crystal  space group  theory  result
V5RhIr4  P4/mmm  r2SCAN  V-3d N(EF) per eV per V atom 1.21; Rh-4d N(EF) per eV per Rh atom 0.39; Ir-5d N(EF) per eV per Ir atom 0.39
Rb2PbPu3O12  P-1  r2SCAN+U  opposite-spin valence band edge below the VBM 0.30 eV; energy of the other spin channel's band edge above the conduction band minimum 0.04 eV
ordered Sc3In0.25Al0.75  P4/mmm  r2SCAN  atomic volume 22.2 A^3/atom
Ca2IrGe2  C2/m  r2SCAN  interband part of Im ε(ω) at a photon energy of 0.5 eV 20; interband part of Im ε(ω) at a photon energy of 0.75 eV 22; interband part of Im ε(ω) at a photon energy of 1 eV 17; interband part of Im ε(ω) at a photon energy of 1.25 eV 13; interband part of Im ε(ω) at a photon energy of 1.5 eV 12; interband part of Im ε(ω) at a photon energy of 2 eV 14
Fe2ZrF8  C2/m  r2SCAN+U  atomic volume 13.3 A^3/atom
LaScC  Pmmn  r2SCAN+rVV10  C_abs/V of a small sphere in water (400–700 nm) 17 μm²/μm³; C_abs/V of a small sphere in water (700–1350 nm) 7.1 μm²/μm³
Ra2Cu2O3  C2/m  r2SCAN  VB1–VB2 splitting 0.00 eV
Eu2RuH6  Fm-3m  r2SCAN  shear modulus 33.4 GPa; elastic modulus (E) 83.7 GPa; ν 0.25; crystal density 6.55 g cm⁻³; bulk modulus under hydrostatic loading 56.5 GPa; AU 0.13
SrPdCu2Ga4  R-3m  r2SCAN  minimum copper–gallium bond distance d_min 2.49 Å; minimum palladium–gallium bond distance d_min 2.64 Å; minimum strontium–gallium bond distance d_min 3.22 Å
BaSr7Ti8O24  Pm-3m  r2SCAN  minimum titanium–oxygen bond distance d_min 1.95 Å; minimum strontium–oxygen bond distance d_min 2.73 Å; minimum barium–oxygen bond distance d_min 2.81 Å
SrNiIrB2  I-4m2  r2SCAN  average QTAIM atomic volume of Sr 18.1 Å³; average QTAIM atomic volume of Ni 11.9 Å³; average QTAIM atomic volume of Ir 19.7 Å³; average QTAIM atomic volume of B 12.4 Å³
Y2Ni2Al  Cmmm  r2SCAN  plasma frequency ωp 4.45 eV; √⟨v_F²⟩ 5.27 ×10⁵ m/s; resistivity–mean free path product (ρλ) 13.6 ×10⁻¹⁶ Ω m²; minimum unscreened plasma frequency 3.06 eV; ωp,max 5.23 eV; electrical resistivity times electron mean free path (ρ·λ) for transport along the best axis 9.68 ×10⁻¹⁶ Ω m²
La3InSe2  Immm  r2SCAN+rVV10  interband part of Im ε(ω) at a photon energy of 0.5 eV 30; interband part of Im ε(ω) at a photon energy of 0.75 eV 27; interband part of Im ε(ω) at a photon energy of 1 eV 21; interband part of Im ε(ω) at a photon energy of 1.25 eV 19; interband part of Im ε(ω) at a photon energy of 1.5 eV 15; interband part of Im ε(ω) at a photon energy of 2 eV 8.9
CsMgPO4·6H2O  P63mc  r2SCAN+rVV10  electron effective mass 0.49 mₑ
Ba3Pt2Au3  Cmcm  r2SCAN  plasma frequency ωp 2.30 eV; √⟨v_F²⟩ 5.13 ×10⁵ m/s; resistivity–mean free path product (ρλ) 49.9 ×10⁻¹⁶ Ω m²; minimum unscreened plasma frequency 1.55 eV; ωp,max 2.78 eV; electrical resistivity times electron mean free path (ρ·λ) for transport along the best axis 32.1 ×10⁻¹⁶ Ω m²
Na4PmTm3Te8  R-3m  r2SCAN+rVV10 shifted to the HSE06 gap  no(589 nm) 3.06; n (E ∥ c, λ = 589 nm) 2.74